{"formula": "amorphous Al2O3 with 7.2 OH per nm²", "case": "surface Al atom (bonded to 5 O, and to Cl of the adsorbate; 1.9 Å below the adsorbate-free surface's top heavy atom) beside intact adsorbed InCl3, coverage 0.90 per nm²", "xc": "PBEsol ΔSCF on r²SCAN+rVV10 geometries", "remark": "its lab check passed, but had no case like this; one small patch, and a learned potential made the glass; the surface is metastable, as it has a lower form; its calibration, in a metal, may not carry over; a bond of the surface opens", "E_B(Al 2p3/2) (adsorbate-free surface E_vac = 0, calibrated to one experimental line) [eV]": 79.53}